DFT results

- Na4Li7MgSn4 [P-43m]: r²SCAN, from the optical spectrum free-carrier plasma frequency ω_p 4.14 eV
- S₆ScTa₃ [R32]: hybrid DFT (HSE06) computed E_g (direct) 1.07 eV, ρ 6.90 g/cc, energy above the lowest-energy combination of other phases 70 meV atom⁻¹